With DFT-PBEsol, we obtain for ZrTi4N6 [C2/m] a modulus of rigidity (G) of 165 GPa and a modulus of elasticity of 402 GPa.
Calculations on Hf26Zr13BN26 [R3] (no spin) with DFT-r2SCAN yield a ρ of 11.21 g/cm^3, a cohesive energy of the solid of 7.21 eV atom⁻¹ and a DOS at E_F of 0.29 per eV per atom.
With DFT-r2SCAN, we obtain for AgY₄S₂ [Cmcm] a ρ of 5.12 g/cm^3, a ΔE vs. competing phases of 1 meV/atom, a cohesive energy of the solid of 5.02 eV atom⁻¹ and a DOS at E_F of 0.47 per eV per atom.
With r²SCAN+rVV10, we obtain for lithium hexafluoroniobate [R-3] an atomic volume of 12.3 Å3/atom.
With r²SCAN+D4, we obtain for Ga₂Se₅ [C2/m] an atomic volume of 25.1 Å3/atom.
With DFT-r2SCAN, we obtain for the (11-21) surface of Zn₆Gd₂Ge₃ [P-62m] an E_surf of 1.00 J/m^2.
Calculations on Sn₅Cu₆Dy₃ [Immm] with RPBE yield a RPBE adsorption energy of H of -0.42 eV.
With DFT-r2SCAN, we obtain for the (305) surface of Al₄Tb [Imma] an E_surf of 1.30 J/m^2.
With DFT-r2SCAN, we obtain for the (10-2) surface of Ta₃LuO₉ [P2₁/m] an ionization potential of 7.21 eV.
With DFT-r2SCAN, we obtain for the (10-10) surface of Ti₂SiC MAX phase a r2SCAN-calculated hydrogen adsorption energy ΔE_H of -0.12 eV.
With r²SCAN+rVV10, we obtain for Al₈In₃RuSb₁₂ [P1] a net magnetization of 0.00 μB/atom.
Calculations on the (111) surface of L12 Al₃Lu with DFT-r2SCAN yield an E_surf of 1.38 J/m^2.
With DFT-r2SCAN, we obtain for K2Sr3Br8 [C2/m] a net magnetization of 0.00 μB/atom.
Calculations on Li₄OCl₂ [I4/mmm] with DFT-r2SCAN yield a bulk elastic modulus of 44 GPa.
With DFT-r2SCAN, we obtain for Co₇Mn₉ [Pm-3m] a calculated VBM–CBM gap of 0.00 eV.
Calculations on the (10-11) surface of ZrGe₂O₆ [P-31m] with DFT-r2SCAN yield an ionization potential of 7.39 eV.